DFT results

With HSE06, we obtain for an O vacancy with 2 H added, near the interface between amorphous SiO2 and the amorphous InGaZnO4 beneath it (model 2) (0.5 Å into the a-SiO2 from interface 2) (remark: one site in one model; includes a wider rearrangement of the stack; the passivant doesn't stay bonded at the defect; not checked against measurements) a BE (positive if bound) vs. 2 separate interstitial H 5.0 Å into a-SiO2, EF set at the a-InGaZnO4 VBM of 0.91 eV.